DFT results

The (0001) surface of Ni13Pt11 (space group P-3m1) was studied in RPBE, where its energy of hydrogen adsorption with the revised Perdew–Burke–Ernzerhof (RPBE) functional equals -0.51 eV, its OH adsorption energy (RPBE) equals -0.08 eV and its RPBE adsorption energy of H relative to that of OH equals -0.43 eV.
Within band alignment in G0W0 (on r2SCAN's bands), a (001)-oriented surface of BeCs₂I₄ (space group Pnma) is found to have a G0W0 ionization potential of the most stable surface of 7.25 eV and a G0W0 electron affinity of the most stable surface of 0.92 eV.
Cu2NiAl (space group F-43m) was studied in DFT-r2SCAN, where its total magnetic moment per atom equals 0.00 μB per atom.
Within DFT-r2SCAN, Ru₇Li (space group P3̄m1) is found to have a weighted surface energy γ̄ (Wulff shape) of 1.37 J/m2, a surface area fraction of the dominant form on the equilibrium crystal shape of 66 %, a flatness of the crystal's equilibrium form of 3.69, a particle elongation (Gibbs–Wulff construction) of 1, an ECS sphericity of 0.68 and a 5 nm particle formation energy of 0.248 eV per atom.
Within DFT-r2SCAN, Mn₇MoSb₄ (space group P4mm) is found to have a V/N of 18.6 Å^3/atom.
TiSn4O10 (space group P-1) was studied in r2SCANh, where its total magnetic moment per atom equals 0.00 μB per atom.
BiPd₃SbTe₂ (space group P3m1) was studied in r2SCAN+rVV10, where its crystal density equals 9.41 g/cm³, its E_coh equals 3.71 eV per atom and its N(EF) equals 0.482 per eV per atom.
Within DFT-r2SCAN, the (311) surface of Sr6HfO8 (space group Fm-3m) is found to have a γ_surf of 1.16 J/m2.